{"formula": "kesterite-type Cu2ZnSnSe4", "experiment": "a = 5.694 Å (tetragonal), density 5.68 g/cm³ (tetragonal, experimental)", "xc": "r2SCAN", "lattice constant a [Å]": 5.700, "lattice constant c [Å]": 11.39, "density [g/cm³]": 5.630, "mean distance to the nearest neighbour [Å]": 2.441}
{"formula": "C3H3BrN2S3", "sg": "P21/m", "xc": "r2SCAN+D3(BJ)", "lattice constant a [Å]": 7.032, "lattice constant b [Å]": 6.810, "lattice constant c [Å]": 8.288, "density [g/cm³]": 2.066, "mean distance to the nearest neighbour [Å]": 1.380, "β of the conventional cell [°]": 99.98}
{"formula": "trigonal molybdenum ruthenium iridium oxide MoRuIrO6", "sg": "P-3m1", "case": "pressure: 6 GPa", "xc": "r2SCAN", "lattice constant a [Å]": 3.467, "lattice constant c [Å]": 16.53, "density [g/cm³]": 9.363, "mean distance to the nearest neighbour [Å]": 2.074, "shortest distance from Ru to its first shell of neighbours [Å]": 2.053, "longest distance from Ru to its first shell of neighbours [Å]": 2.115}
{"formula": "monoclinic zirconium cobalt nitride Zr8Co2N", "sg": "C2/m", "case": "-2.4% axial strain in the [010] direction", "xc": "r2SCAN", "lattice constant a [Å]": 16.08, "lattice constant b [Å]": 3.215, "lattice constant c [Å]": 8.010, "density [g/cm³]": 6.953, "mean distance to the nearest neighbour [Å]": 2.445, "shortest distance from Zr to its first shell of neighbours [Å]": 2.221}
{"formula": "cubic manganese oxide Mn2O3", "sg": "Ia-3", "experiment": "a = 9.391 Å (cubic, X-ray diffraction), density 5.032 g/cm³ (bixbyite, Tl2O3 type, 298 K, X-ray density)", "xc": "r2SCAN", "lattice constant a [Å]": 9.419, "density [g/cm³]": 5.020, "mean distance to the nearest neighbour [Å]": 1.921}
{"formula": "rhombohedral ordered ScTe0.5S0.5", "sg": "R3m", "case": "(10-10) biaxial strain, ε = +2%", "xc": "r2SCAN", "lattice constant a [Å]": 3.796, "lattice constant c [Å]": 20.60, "density [g/cm³]": 4.758, "mean distance to the nearest neighbour [Å]": 2.687, "shortest distance from Te to its first shell of neighbours [Å]": 2.963, "longest distance from Te to its first shell of neighbours [Å]": 3.024}
{"formula": "monoclinic ordered Sn0.3125Ge0.25Si0.4375", "sg": "Pm", "xc": "r2SCAN", "lattice constant a [Å]": 7.148, "lattice constant b [Å]": 4.097, "lattice constant c [Å]": 13.66, "density [g/cm³]": 4.485, "mean distance to the nearest neighbour [Å]": 2.470, "β of the conventional cell [°]": 90.12}
{"formula": "Sr3NbFe2S9", "sg": "P-3m1", "xc": "r2SCAN", "lattice constant a [Å]": 6.689, "lattice constant c [Å]": 8.268, "density [g/cm³]": 3.919, "mean distance to the nearest neighbour [Å]": 2.558}